Computed values

We ran HSE on iron at the zinc position (Fe_Zn) in tetragonal CuZn2GaS4 (space group I-42m) and found that its transition level above valence band (+1/0) is 0.12 eV, its transition level below conduction band (+1/0) is 2.51 eV, its transition level above valence band (0/-1) is 2.51 eV and its transition level below conduction band (0/-1) is 0.12 eV.
When a lithium interstitial (Li_i) in rock salt BaSe (space group Fm-3m) is calculated with HSE, the transition level above valence band (+1/0) is 2.77 eV and the transition level below conduction band (+1/0) is 0.04 eV.
When carbon at the silicon position (C_Si) in low quartz (SiO2) is calculated with HSE, the transition level above valence band (+2/+1) is 0.52 eV, the transition level below conduction band (+2/+1) is 7.29 eV, the transition level above valence band (+1/0) is 0.77 eV, the transition level below conduction band (+1/0) is 7.04 eV, the transition level above valence band (0/-2) is 7.35 eV and the transition level below conduction band (0/-2) is 0.46 eV.
When aluminum at the magnesium position (Al_Mg) in tetragonal MgCuAs (space group P4/nmm) is calculated with r²SCAN with HSE06 band edges (remark: further charges may be stable), the transition level above valence band (+1/0) is 0.22 eV and the transition level below conduction band (+1/0) is 0.01 eV.
We ran r²SCAN+rVV10 with HSE06 band edges on a magnesium-site vacancy (V_Mg) in orthorhombic Mg2CdSeS2 (space group Cmc2_1) (remark: further charges may be stable) and found that its transition level above valence band (+4/+2) is 0.00 eV, its transition level below conduction band (+4/+2) is 3.44 eV, its transition level above valence band (-1/-2) is 1.96 eV and its transition level below conduction band (-1/-2) is 1.48 eV.
When Cl on O's site in AlV3O9 (space group C2/c) (site 8f at 0.17 0.04 0.85) is calculated with HSE (remark: further charges may be stable), the transition level above valence band (+1/0) is 2.32 eV and the transition level below conduction band (+1/0) is 1.57 eV.
When a selenium-site vacancy (V_Se) in monoclinic YCuSe2 (space group C2/m) (Wyckoff 4i, at 0.38 0 0.71 in direct coordinates) is calculated with DD-RSH-CAM (remark: further charges may be stable), the transition level above valence band (+2/0) is 1.01 eV and the transition level below conduction band (+2/0) is 1.24 eV.
When erbium at the zinc position (Er_Zn) in monoclinic ordered ZnGeAs0.5P1.5 (space group C2) is calculated with HSE (remark: 4f levels left out), the transition level above valence band (+1/0) is 1.64 eV, the transition level below conduction band (+1/0) is 0.16 eV, the transition level above valence band (0/-1) is 1.77 eV and the transition level below conduction band (0/-1) is 0.03 eV.
When tellurium at the arsenic position (Te_As) in triclinic PtSi3As2 (space group P1) (at (0.44, 0.69, 0.31), Wyckoff 1a) is calculated with r²SCAN with HSE06 band edges (remark: further charges may be stable), the transition level above valence band (+1/0) is 0.75 eV and the transition level below conduction band (+1/0) is 0.01 eV.
When a strontium–vacancy defect pair (Sr_Zr–V_O) in monoclinic ZrO2 is calculated with r²SCAN (remark: at or just beyond a band edge in HSE06), the transition level above valence band (-2/-3) is 4.41 eV.
When Fe on Ta's site in B-Ta2O5 (space group C2/c) is calculated with r²SCAN with HSE06 band edges, the transition level above valence band (+1/0) is 0.90 eV, the transition level below conduction band (+1/0) is 3.79 eV, the transition level above valence band (0/-1) is 1.62 eV, the transition level below conduction band (0/-1) is 3.07 eV, the transition level above valence band (-1/-2) is 1.62 eV and the transition level below conduction band (-1/-2) is 3.07 eV.
When a lanthanum–vacancy defect pair (La_Hf–V_O) in ferroelectric orthorhombic HfO2 is calculated with HSE, the transition level above valence band (+2/+1) is 0.40 eV, the transition level below conduction band (+2/+1) is 5.68 eV, the transition level above valence band (+1/0) is 3.95 eV, the transition level below conduction band (+1/0) is 2.14 eV, the transition level above valence band (0/-1) is 4.61 eV and the transition level below conduction band (0/-1) is 1.48 eV.
We ran r²SCAN+rVV10 with HSE06 band edges on an arsenic-site vacancy (V_As) in rhombohedral Ca8AsP3I4 (space group R-3m) (remark: further charges may be stable) and found that its transition level above valence band (+2/+1) is 0.93 eV and its transition level below conduction band (+2/+1) is 1.34 eV.
We ran HSE on interstitial Ti in Ti3Sn7O20 (space group Cmmm) and found that its transition level above valence band (+4/+3) is 2.27 eV, its transition level below conduction band (+4/+3) is 1.43 eV, its transition level above valence band (+3/+2) is 2.84 eV and its transition level below conduction band (+3/+2) is 0.86 eV.
When an oxygen-site vacancy (V_O) in monoclinic CdSO4·H2O (space group P2_1/c) (site multiplicity 4, Wyckoff letter e, coordinates 0.28 0.1 0.23) is calculated with DD-RSH-CAM (remark: further charges may be stable), the transition level above valence band (+2/0) is 4.36 eV and the transition level below conduction band (+2/0) is 3.96 eV.
When an arsenic interstitial (As_i) in h-BN (space group P6_3/mmc) is calculated with r²SCAN+rVV10 with HSE06 band edges, the transition level above valence band (+2/+1) is 0.50 eV, the transition level below conduction band (+2/+1) is 5.02 eV, the transition level above valence band (+1/0) is 2.27 eV, the transition level below conduction band (+1/0) is 3.25 eV, the transition level above valence band (0/-1) is 3.21 eV and the transition level below conduction band (0/-1) is 2.31 eV.
When oxygen at the arsenic position (O_As) in tetragonal BaMgAsF (space group P4/nmm) is calculated with HSE, the transition level above valence band (+1/0) is 2.04 eV and the transition level below conduction band (+1/0) is 0.16 eV.
We ran r²SCAN with HSE06 band edges on As vacancy in CuAu-ordered GaAlAs2 (space group P-4m2) (remark: further charges may be stable) and found that its transition level above valence band (-1/-2) is 1.43 eV, its transition level below conduction band (-1/-2) is 0.41 eV, its transition level above valence band (-2/-3) is 1.73 eV and its transition level below conduction band (-2/-3) is 0.12 eV.
When a silver-on-calcium antisite defect (Ag_Ca) in monoclinic CaLaAgTe3 (space group P2_1/m) is calculated with HSE (remark: further charges may be stable), the transition level above valence band (0/-1) is 0.03 eV and the transition level below conduction band (0/-1) is 1.22 eV.
We ran DD-RSH-CAM on zirconium at the samarium position (Zr_Sm) in rhombohedral NaSmSe2 (space group R-3m) (remark: further charges may be stable; 4f levels left out) and found that its transition level above valence band (+1/0) is 2.44 eV and its transition level below conduction band (+1/0) is 0.57 eV.
We ran r²SCAN with HSE06 band edges on Hg vacancy in Cu2HgSnSeS3 (space group Cm) and found that its transition level above valence band (0/-1) is 0.20 eV, its transition level below conduction band (0/-1) is 0.42 eV, its transition level above valence band (-1/-2) is 0.20 eV and its transition level below conduction band (-1/-2) is 0.42 eV.
We ran HSE on interstitial Ta in 4H-SiC (space group P63mc) and found that its transition level above valence band (+4/+3) is 0.25 eV, its transition level below conduction band (+4/+3) is 2.89 eV, its transition level above valence band (+3/+2) is 1.11 eV, its transition level below conduction band (+3/+2) is 2.03 eV, its transition level above valence band (+2/+1) is 1.67 eV and its transition level below conduction band (+2/+1) is 1.47 eV.
We ran r²SCAN on a lanthanum–zirconium defect pair (La_Al–Zr_Al) in alpha-Al2O3 (remark: some electrons of La_Al–Zr_Al(-2) may be the host's own) and found that its transition level above valence band (-1/-2) is 7.22 eV.
We ran r²SCAN with HSE06 band edges on a palladium-site vacancy (V_Pd) in tetragonal Rb3PdH5 (space group P4/mbm) and found that its transition level above valence band (+2/+1) is 1.88 eV, its transition level below conduction band (+2/+1) is 1.92 eV, its transition level above valence band (+1/0) is 1.93 eV, its transition level below conduction band (+1/0) is 1.87 eV, its transition level above valence band (0/-2) is 3.35 eV and its transition level below conduction band (0/-2) is 0.45 eV.
When N on O's site next to N on O's site in rutile GeO2 (space group P42/mnm) is calculated with PBE0, the transition level above valence band (+3/+2) is 1.38 eV, the transition level above valence band (+2/0) is 1.84 eV, the transition level above valence band (0/-1) is 2.55 eV and the transition level above valence band (-1/-2) is 2.92 eV.
We ran r²SCAN+rVV10 with HSE06 band edges on F on Te's site in Zn2TeSe (space group R3m) and found that its transition level above valence band (+1/-1) is 1.23 eV and its transition level below conduction band (+1/-1) is 0.32 eV.
We ran r²SCAN+rVV10 with HSE06 band edges on a selenium-on-mercury antisite defect (Se_Hg) in monoclinic HgCd2Se3 (space group Cc) (remark: further charges may be stable) and found that its transition level above valence band (+2/+1) is 0.12 eV, its transition level below conduction band (+2/+1) is 0.81 eV, its transition level above valence band (+1/0) is 0.34 eV and its transition level below conduction band (+1/0) is 0.59 eV.
We ran HSE on a fluorine–vacancy defect pair (F_O–V_O) in C-type Y2O3 (remark: at or just beyond a band edge in HSE06) and found that its transition level above valence band (-2/-3) is 5.77 eV and its transition level below conduction band (-2/-3) is -0.11 eV.
When a silver-site vacancy (V_Ag) in tetragonal AgCd2AlS4 (space group I-42m) is calculated with DD-RSH-CAM (remark: further charges may be stable), the transition level above valence band (+1/-1) is 0.69 eV and the transition level below conduction band (+1/-1) is 2.45 eV.
When a silver-on-barium antisite defect (Ag_Ba) in orthorhombic BaAg2SnSe4 (space group I222) is calculated with r²SCAN+rVV10 with HSE06 band edges, the transition level above valence band (0/-1) is 0.03 eV and the transition level below conduction band (0/-1) is 0.83 eV.
We ran r²SCAN on a carbon–lithium defect pair (C_N–Li_Al) in w-AlN (remark: C_N–Li_Al(+3) can rearrange into a lower defect; C_N–Li_Al(+2) has rearranged away from the named sites; C_N–Li_Al can rearrange into a lower defect) and found that its transition level above valence band (+3/+2) is 0.64 eV.
We ran r²SCAN with HSE06 band edges on a zirconium-site vacancy (V_Zr) in triclinic ordered Hf0.25Zr0.75O2 (space group P1) (at (0.0, 0.5, 0.56), Wyckoff 1a) and found that its transition level above valence band (-2/-4) is 1.78 eV and its transition level below conduction band (-2/-4) is 3.76 eV.